{"formula": "aluminum vanadium selenide (AlV4Se8)", "sg": "F-43m, No. 216", "xc": "DFT (r2SCAN)", "magnetization [T]": 0.22, "spin polarization at the Fermi level [%]": -80}